{"compound": "an O dangling bond (backed by one Si) near the interface of SiO2 on Si(111)", "system": "4.2 Å into the amorphous SiO2 from interface 1", "method": "HISS", "remark": "one site in one model; one charge is only metastable; the defect moves or rebonds away from this site; a nearby site is lower; a lower state of another sort isn't counted; its rebonding leaves an atom further out short of a bond; the same calculation in HSE06 missed its lab check", "0/-1 CTL with respect to the VBM of Si [eV]": 2.71}